Calculations on a Si dangling bond (backed by two Si and one O) near the interface of SiO2 on Si(001) under 1.5% biaxial tension (0.8 Å into the Si from interface 2, Fermi level at the VBM of Si, against H2 molecules) with DFT-HSE06 (remark: one site in one model; not checked against measurements) yield a formation energy from the H-passivated site (charge +1) of 0.65 eV, a formation energy from the H-passivated site (charge 0) of 1.10 eV and a formation energy from the H-passivated site (charge -1) of 2.32 eV.

Calculations on an undercoordinated Si atom with three Si neighbours near the interface of a HfO₂/SiO₂ stack on Si(001) (0.7 Å into the Si from interface 4, the lower (001) face of Si against SiO2, Fermi level at the VBM of Si, against H2 molecules) with DFT-r2SCAN (remark: one site in one model; not checked against measurements) yield a formation energy from the H-passivated site (charge 0) of 0.99 eV and a formation energy from the H-passivated site (charge -1) of 1.52 eV.

With DFT-r2SCAN, we obtain for a C dangling bond (backed by three Si) near the interface of nitrided SiO2 on 4H-SiC(11-20) (0.8 Å into the 4H-SiC from interface 1, Fermi level at the VBM of 4H-SiC, against H2 molecules) (remark: one site in one model; not checked against measurements) a formation energy from the H-passivated site (charge 0) of 2.12 eV and a formation energy from the H-passivated site (charge -1) of 3.34 eV.